Calculated properties

With GGA-PBEsol, we obtain for a neutral gallium-site vacancy in YGaN2 (P-4m2, #115) (32-atom cell, from the pure elements) a formation enthalpy of 5.88 eV.
Calculations on the B2NP (11-20) surface (R3m, #160) (8.7 Å film) with GGA-PBEsol yield a nearest-neighbor distance averaged over all atoms of 1.632 Å, a z_max − z_min of the slab's atomic positions of 8.109 Å and a min. internuclear distance of 1.483 Å.
With SevenNet-0+D3(BJ) (machine-learned potential), we obtain for PbSiAs2 (R3m, #160) (remark: without LO-TO splitting) a highest-frequency Γ mode without LO–TO splitting of 388 1/cm.
With GGA-PBEsol, we obtain for the GeSi3C (010) surface (Cm, #8) (3.5 Å film) a calculated bandgap of 0.83 eV.